{"formula": "GaN in the flat-layer P6_3/mmc-type hexagonal structure (planarity imposed), with Ca on 16.7% and Hf on 16.7% of cation sites", "case": "clamped to the wurtzite phase's (0001) plane at -2% biaxial strain, one quasi-random Ga32Ca8Hf8N48 cell", "xc": "r²SCAN+rVV10", "remark": "not checked against measurements", "energy relative to the wurtzite film [meV per formula unit]": 416.4}
{"formula": "the reaction SiH3N(CH3)2* → SiH2N(CH3)2* + H* on Si-terminated PtSi(011) (axes b < a < c) precovered with 3.8 CH2CHCH2 per nm²", "case": "1.58 nm² cell", "xc": "rev-vdW-DF2", "Si-H distance in the transition state (breaking bond) [Å]": 1.62, "magnitude of the transition state's imaginary frequency (rigid slab) [cm-1]": 52, "net Bader charge on the adsorbate in the transition state [e]": 0.02, "zero-point correction to the forward barrier [eV]": 0.03}
{"formula": "m-zirconia", "case": "C_O center, threefold O site, charge -2, no free-carrier scattering, 1e20 defects/cm³, averaged over directions", "xc": "PBEsol (partly with r²SCAN force constants) + T-matrix and Boltzmann transport", "remark": "the same calculation in r2SCAN missed its lab check on dopants that give free carriers; the defect's scattering is probably a little low; the host's anharmonic force constants fit less well than usual", "lattice thermal conductivity at 200 K [W/(m K)]": 14.1, "lattice thermal conductivity at 400 K [W/(m K)]": 7.19, "lattice thermal conductivity at 600 K [W/(m K)]": 5.08}
{"formula": "single W adatom on Ru(0001) with Ga in a quarter of its top layer", "xc": "PBEsol", "remark": "the same calculation in r2SCAN+rVV10 missed its lab check on metal adatoms; the added element's arrangement is assumed", "adsorption energy from the free atom (negative if bound) [eV]": -7.465}
{"formula": "diamond cubic silicon", "case": "Pt_Si-In_Si associate, charge 0, spin 1/2, about Cs symmetry, nucleus: Si with 1 Pt at 2.34 Å and 3 Si at 2.34 to 2.35 Å, with the most spin", "xc": "r²SCAN on HSE06 geometries", "net spin on the atom (in its Voronoi cell) [electrons]": 0.196}
{"formula": "adsorbed layer of atomic fluorine on the Si-terminated TaSi2(10-12) surface", "case": "9.8 F atoms/nm²", "xc": "RPBE on rescaled rev-vdW-DF2 geometries", "remark": "the same calculation in rev-vdW-DF2 missed its lab check on pure metals; the layer reconstructs the surface, and other reconstructions may be lower; metastable, as a structure with a displaced host atom lies lower", "mean adsorption energy per F atom (F taken from gaseous HF minus ½ H2, negative if exothermic) [eV]": -0.90}
{"formula": "tantalum hemicarbide", "sg": "P-3m1, no. 164", "case": "interstitial lithium (Li_i) diffusion", "xc": "r2SCAN", "remark": "not checked against measurements", "migration barrier (within the (001) plane) [eV]": 2.55, "upper bound on the migration barrier (in all three dimensions) [eV]": 3.48, "solution energy at the highest saddle (against bulk Li) [eV]": 6.28}
{"formula": "amorphous indium gallium zinc oxide with an atomic ratio of In:Ga:Zn = 1:3:6", "case": "Zn atom (neighbours O at 1.96, 1.98, 2.01, 2.08 and 2.28 Å; nearest metal Ga at 2.86 Å; 4.99 Å from the defect) at an O vacancy holding one H (charge 0; as H on metal; the missing O was bonded to 1 In, 1 Ga and 1 Zn; nearest metals Ga at 2.1 Å, Zn at 2.2 Å, In at 2.2 Å, Zn at 3.3 Å and Zn at 3.5 Å)", "xc": "r2SCAN", "remark": "not checked against measurements; a learned potential made the glass; it may ionize in a larger cell; the isotropic part lacks core polarization; this form is never the stable one in HSE06", "isotropic ⁶⁷Zn hyperfine coupling [MHz]": 32.3, "principal ⁶⁷Zn hyperfine value (smallest in size) [MHz]": 31.6, "principal ⁶⁷Zn hyperfine value (middle in size) [MHz]": 31.9, "principal ⁶⁷Zn hyperfine value (largest in size) [MHz]": 33.4}
{"formula": "C54-type TiSi2(001), clean and reconstructed, after F adsorption at 7.7 nm⁻²", "case": "removal of one surface atom as Ti(g), 1.57 nm² cell", "xc": "RPBE//r²SCAN+rVV10", "remark": "not checked against measurements; a rebuilt layer, which a real surface needn't reach; an upper bound", "removal energy (at the easiest site found, with any ligands taken from the surface) [eV]": 6.58}
{"formula": "amorphous Ga-Zn-O with Ga:Zn = 5:1", "case": "O atom (bonded to 2 Ga and 1 Zn at 1.82 to 2.03 Å), defect-free, quenched sample 8", "xc": "r²SCAN with semicore states", "remark": "such values missed their lab check; a learned potential made the glass", "quadrupole coupling C_Q of ¹⁷O [MHz]": 5.78}
{"formula": "palladium monosilicide", "sg": "Pnma, no. 62", "case": "O_i center", "xc": "r2SCAN", "remark": "another form may be the real one", "relaxation volume (192-site supercell) [Å³]": 12.8}
{"formula": "free-standing (001) slab of monoclinic (P21/c) HfO2 with 6 cation layers", "case": "2×1 cell, bare, doped with 1 Be for Hf and 1 O vacancy per 53 Å² cell, dopants in the outermost cation layer", "xc": "PBEsol on r²SCAN+rVV10 geometries", "remark": "not checked against measurements", "solution energy (taking up wurtzite BeO and giving off monoclinic HfO2) [eV per Be]": 0.456, "change on doping in the vacuum-level step (face near the dopants minus far face) [eV]": -0.20}
{"formula": "amorphous In-Ga-O with In:Ga = 3:1", "case": "O atom (bonded to 3 In; to 2 In and 1 Ga without the defect; 3.06 Å from the defect) at interstitial H (charge +1; as a hydroxyl; nearest metals In at 2.4 Å, In at 2.6 Å, Ga at 2.8 Å, In at 2.8 Å and In at 3.0 Å)", "xc": "r2SCAN", "remark": "such values missed their lab check; a learned potential made the glass; includes a lasting rearrangement of the glass", "quadrupole coupling C_Q of ¹⁷O [MHz]": 4.83, "field-gradient asymmetry η": 0.57}
{"formula": "gaseous MoH2(SiHCl2)Cp(CO)2", "xc": "ωB97X-D3(BJ)", "dipole moment [D]": 4.77}
{"formula": "silicon-doped GaAlAs2 (P-4m2) containing 6.8×10²⁰ cm⁻³ of substitutional Si_Ga (6.25% of that sublattice)", "case": "ordered alloy, periodic array of neutral dopants, at the undoped r2SCAN lattice, no spin-orbit coupling", "xc": "HSE06 on r²SCAN geometries", "remark": "not checked against measurements; the sampled k-points may miss some valleys", "Fermi level above the conduction band edge [eV]": 0.416}
{"formula": "oxygen-doped 2H-WSe2 (P63/mmc) at a doping concentration of 2.0×10²¹ cm⁻³ (6.25% of Se sites)", "case": "bulk layered crystal, periodic array of neutral dopants, at the undoped r2SCAN+rVV10 lattice, no spin-orbit coupling", "xc": "LAK on r²SCAN+rVV10 geometries", "remark": "not checked against measurements", "shift on doping of the fourth-lowest level into which the conduction band edge splits [eV]": 0.254, "spectral weight of the fourth-lowest level into which the conduction band edge splits [%]": 19}
{"formula": "a bilayer of MoSSe (Se-Mo-S from the bottom) on MoSSe (S-Mo-Se from the bottom) in AbA BcB stacking", "case": "under a vertical pressure of 2 GPa, sites lettered from the bottom, anions in capitals", "xc": "optB86b-vdW", "remark": "not checked against measurements", "valence band maximum relative to the vacuum above [eV]": -5.958, "conduction band minimum relative to the vacuum above [eV]": -4.768}
{"formula": "OH⁻ attack on Si(SiH3)3–Br (molecular model of silicon after a halogen etch) in water with rupture of the Si–Br bond", "case": "3 further explicit waters, etchant at 1 mol/L, direct path with no adduct", "xc": "ωB97M-V/C-PCM//B3LYP-D4", "remark": "this method missed its lab check; the change with temperature is unreliable; rough, as its top isn't a saddle", "log10 of the Eyring rate per bond in s⁻¹ (80 °C, 1 mol/L of etchant)": 6.0}
{"formula": "fluorinated (-111) facet of m-HfO2 carrying 18.3 F per square nanometre", "case": "reaction Hf* + 4 F* + 2 CH3OH(g) → Hf vacancy + HfF2(OCH3)2(g) + 2 HF(g) at a top Hf atom (originally bonded to 6 F; already out on the surface, 6.3 Å from its lattice site), in a rebuilt form of the surface, 1.31 nm² cell", "xc": "RPBE//r²SCAN+rVV10", "remark": "r2SCAN+rVV10 missed its lab check on which materials etch; the surface has many rebuilt forms, and lower ones may exist; the surface is metastable, as it has a lower form", "overall reaction energy per atom removed [eV]": 1.82}
{"formula": "initially clean Cu(111) with 13.7 O atoms added per nm²", "case": "recoil ejection of Cu from the surface, kick along the outward normal to the Cu atom, which has 4 Cu-Cu and 2 Cu-O bonds to the surface and lies 0.93 Å below the highest atom, 0.66 nm² cell at 0 K", "xc": "r2SCAN", "mean length of its Cu-Cu bonds to the surface (before the kick) [Å]": 2.68, "mean length of its Cu-O bonds to the surface (before the kick) [Å]": 1.83, "Bader charge of the kicked Cu (before the kick) [e]": 0.59, "mean Bader charge of the Cu bonded to it (before the kick) [e]": 0.63, "mean Bader charge of the O bonded to it (before the kick) [e]": -1.06}
{"formula": "GaN in the flat-layer P6_3/mmc-type hexagonal structure (planarity imposed), with Li on 8.33% and Hf on 16.7% of cation sites", "case": "stress-free, one quasi-random Ga36Hf8Li4N48 cell", "xc": "r²SCAN+rVV10", "remark": "not checked against measurements", "energy relative to the wurtzite phase [meV per formula unit]": 263.2}
{"formula": "O vacancy near the nitrided SiO2/4H-SiC interface (polar faces)", "case": "5.4 Å into the amorphous SiO2 from interface 2, the C face, (000-1), of 4H-SiC against nitrided SiO2, at a site bonded to 2 Si", "xc": "HSE06", "remark": "one site in one model; the carrier is trapped on other atoms nearby; its rebonding leaves an atom further out short of a bond; not converged with the cell's size; this method missed its lab check", "vertical level above valence band of 4H-SiC (charge +2 to +1) [eV]": 0.52, "relaxation energy after the vertical transition (charge +2 to +1) [eV]": 0.31, "mass-weighted displacement ΔQ between the charge states (+2/+1) [amu^½ Å]": 2.1}
{"formula": "hexagonal lanthanum oxide", "case": "N_O-N_O associate, charge +2, at a 6-fold site of O and a 4-fold site of O, Cs symmetry, atom: one of the defect's two N, with 1 N and 4 La as neighbours", "xc": "r2SCAN", "on-site force constant (stiffest axis, with all other atoms held) [eV/Å²]": 56.4, "on-site force constant (middle axis, with all other atoms held) [eV/Å²]": 10.2, "on-site force constant (softest axis, with all other atoms held) [eV/Å²]": 3.87}
{"formula": "amorphous Ta2O5 with 4.7 OH groups/nm²", "case": "surface O atom (bonded to 2 Ta; accepting an H bond from N; 1.9 Å below the adsorbate-free surface's top heavy atom) beside reacted Hf(NMe2)4 (turned into C8H26HfN4 (with H2 from the slab, on O)), coverage 0.79 per nm²", "xc": "HSE06 ΔSCF on r²SCAN+rVV10 geometries", "remark": "its lab check passed, but had no case like this; one small patch, and a learned potential made the glass; the surface is metastable, as it has a lower form; other products may be lower", "core-level O 1s binding energy (from the vacuum level of the adsorbate-free surface, calibrated to one measured line) [eV]": 535.05, "core-level O 1s binding-energy shift (relative to the substrate's own line) [eV]": -0.26}
{"formula": "amorphous In-Ga-Zn oxide (In:Ga:Zn = 1:1:2)", "case": "O atom (bonded to 2 In and 2 Zn; 3.50 Å from the defect) at an O vacancy (charge +2; the missing O was bonded to 1 Ga and 3 Zn; nearest metals Zn at 1.7 Å, Zn at 2.4 Å, Ga at 2.4 Å, Zn at 3.0 Å and Ga at 3.3 Å)", "xc": "r2SCAN", "remark": "not checked against measurements; a learned potential made the glass; includes a lasting rearrangement of the glass; without the cell's charged background, about 0.2 eV higher per unit of positive charge; with the core hole its sign may differ", "initial-state O 1s binding-energy shift (relative to its element's mean in the defect-free film) [eV]": 0.06, "initial-state O 1s binding-energy shift (relative to the same atom without the defect) [eV]": 0.10}
{"formula": "Q³ α-cristobalite SiO2(101) surface (4.9 SiOH nm⁻²)", "case": "band of the C-C stretch of CH bonded to two C and Hf (the lower in wavenumber of 2 such; one mode per cell) at the reacting site before the step O-Hf(C5H5)(NMe2)(OH)* + H2O → O-Hf(C5H5)(OH)2* + HNMe2 (earlier: HfCp(NMe2)3 binds at O-H and loses NMe2 as HNMe2, then H2O replaces the grafted group's NMe2 with OH, releasing HNMe2), 1.6 nm² cell", "xc": "PBEsol", "remark": "not checked against measurements", "infrared intensity (per cell, field normal to the surface) [km/mol]": 0.2}
{"formula": "gas-phase dissociation BMe3(thf) → BMe3 + THF", "case": "thf: tetrahydrofuran", "xc": "B2GP-PLYP-D3(BJ)//ωB97X-D3(BJ)", "remark": "not checked against measurements", "bond dissociation energy at 0 K [eV]": 0.28}
{"formula": "ordered ZnSe0.25S0.75", "sg": "P-43m, no. 215", "case": "Re_Zn center, an ordered alloy", "xc": "r²SCAN with HSE06 band edges", "remark": "a charge may not be stable", "highest stable charge [e]": 3}
{"formula": "perovskite CaTiO3 with 6 Ca replaced by Nd and 6 Ti by Al in a supercell of 8 formula units", "case": "one quasi-random cell, stress-free, space group Pm, pseudocubic axes a ≤ b ≤ c", "xc": "PBEsol on r²SCAN+rVV10 geometries", "remark": "this method missed its lab check", "optical permittivity along a": 4.88, "optical permittivity along b": 4.90, "optical permittivity along c": 4.87}
{"formula": "W on In's site near the interface of amorphous HfO2 on amorphous In3GaZn2O8", "case": "0.7 Å into the amorphous In3GaZn2O8 from interface 2, at a site bonded to 6 O", "xc": "HSE06", "remark": "one site in one model; one charge is only metastable; includes a wider rearrangement of the stack; not converged with the cell's size", "transition level above valence band of amorphous In3GaZn2O8 (+3/+2) [eV]": 3.73, "transition level below conduction band of amorphous In3GaZn2O8 (+3/+2) [eV]": -1.47, "transition level above valence band of amorphous HfO2 (+3/+2) [eV]": 3.72, "transition level below conduction band of amorphous HfO2 (+3/+2) [eV]": 1.83}
{"formula": "NH2/NH-terminated β-Si3N4(0001) (6.0 NH2 nm⁻², 6.0 NH nm⁻²)", "case": "band of the twist of NH2 bonded to Hf and Si (mixed with the wag of NH2 bonded to Hf and Si; one mode per cell) at the reacting site after the step N-H* + HfI4 → N-HfI3* + HI, 1.5 nm² cell", "xc": "rev-vdW-DF2", "remark": "not checked against measurements; the product may have lower forms", "infrared intensity (per cell, field normal to the surface) [km/mol]": 4.6}
{"formula": "thermal Mo(C6H6)2–Si2Cl6–H2 ABC ALD cycle for MoSi2 on the Mo/Si-terminated (110) face of tetragonal MoSi2", "case": "doses: 10 Pa for 2 s then 100 Pa for 10 s then 100 Pa for 10 s, with 5 s purges", "xc": "a mean-field microkinetic model on RPBE//rev-vdW-DF2 (worse than guessing on published processes)", "remark": "this model missed its lab check; the model has no sink for the precursor's carbon, so any that stays limits growth; some by-products' volatility is assumed; etching; that may be false, as this functional puts deposition too far uphill; etching may be this functional's error", "net Mo growth per cycle (400 °C) [atoms/nm²]": -0.58, "net Si growth per cycle (400 °C) [atoms/nm²]": -1.1}